Computed values

When the reaction N-SiH2(NMe2)* + NH3 → N-SiH2(NH2)* + HNMe2 (co-reactant's ligand exchange; following N-H* + SiH2(NMe2)2 → N-SiH2(NMe2)* + HNMe2; the grafted Si is bonded to one NH of the surface) on β-Si3N4(0001) with respective NH2 and NH surface densities of 6.0 and 6.0 nm⁻² (1.50 nm² cell) is calculated with HSE06-D3(BJ)//r2SCAN+rVV10 (remark: not checked against measurements), the E_ads before reaction (negative = bound) is -0.29 eV, the reaction energy after byproduct desorption, relative to the separated reactants is 0.12 eV, the net energy change for adsorption plus surface reaction, starting from separated reactants and excluding product desorption is -0.13 eV and the energy required to desorb the gaseous product is 0.25 eV.
We ran ωB97M-V//r2SCAN+rVV10 with a CCSD(T) cluster correction on the reaction H(g) + CH3* → CH4(g) (abstraction by a radical) at a surface C atom at a step's edge on otherwise H-covered 4H-SiC(0001) with bilayer steps (a neighbouring C bears H, 2.62 nm² cell) (remark: not checked against measurements) and found that its reactant adsorption energy (negative if bound) is 0.08 eV, its net reaction energy including product desorption, from separated reactants to separated products is -1.26 eV, its E_rxn with the gaseous product still adsorbed, relative to the separated reactants is -1.42 eV and its ΔE_des of the gaseous product is 0.17 eV.
When the reaction Zn(CH3)2(g) → ZnCH3* + CH3* (dissociative adsorption) at two atoms of one trimer (bare As and bare As) on clean (2×2)-reconstructed GaAs(111)B surface (1.66 nm² cell) is calculated with rev-vdW-DF2//r2SCAN+rVV10 (remark: not checked against measurements), the reactant adsorption energy (negative if bound) is -0.25 eV and the energy change on going from the separated reactants to the product is -0.64 eV.
We ran rev-vdW-DF2//r2SCAN+rVV10 on the reaction GeCl2(g) + Cl* → GeCl3* (insertion in a surface bond) at a surface Ge atom on chlorine-passivated germanium (001) surface with 2×1 periodicity (2.56 nm² cell) (remark: not checked against measurements) and found that its reactant adsorption energy (negative if bound) is -0.29 eV and its energy change on going from the separated reactants to the product is -0.48 eV.
When the reaction N2H4 → NHNH2* + H* (dissociative adsorption) on 0.5 ML O/W(110) in the (2×1) phase with O in threefold hollows (1.13 nm² cell) is calculated with r2SCAN+rVV10 (remark: not checked against measurements), the reactant adsorption energy (negative if bound) is -1.68 eV, the energy change on going from the separated reactants to the product is -1.43 eV and the reaction energy relative to the separated reactants, product at the best site found is -2.90 eV.
We ran ωB97M-V//r2SCAN+rVV10 on the ligand transfer F* + BCl3 → Cl* + BFCl2, which hands Cl to a top Al atom (originally bonded to 5 F) on a-AlF3 (1.39 nm² cell) (remark: not checked against measurements; one site of one small amorphous model) and found that its reactant adsorption energy before reaction (negative means binding) is -0.70 eV, its reaction energy ΔE = E(separated products) − E(separated reactants) is -0.32 eV, its energy change from the separated reactants to the products as adsorbed, desorption not included is -0.98 eV and its energy change on desorption of the gaseous product is 0.67 eV.
We ran rev-vdW-DF2//r2SCAN+rVV10 on the reaction O-H* + SnMe(NMe2)3 → O-Sn(NMe2)3* + CH4 (first ligand exchange) on α-cristobalite SiO2(101) with 4.9 single silanols per nm² (1.63 nm² cell) (remark: not checked against measurements) and found that its E_ads before reaction (negative = bound) is -1.33 eV, its reaction energy after byproduct desorption, relative to the separated reactants is -1.59 eV, its net energy change for adsorption plus surface reaction, starting from separated reactants and excluding product desorption is -1.73 eV and its energy required to desorb the gaseous product is 0.14 eV.
When the etch step HBr(g) → Br (on 2 La) + H (on 1 O), with the surface's La-O formed (HBr splitting its H-Br bond, starting over La and O) on clean (0001) face of hexagonal-phase La2O3 (1.20 nm² cell) is calculated with r2SCAN+rVV10 (remark: not checked against measurements), the reactant adsorption energy before reaction (negative means binding) is -0.32 eV and the energy change from the separated reactants to the product is -2.11 eV.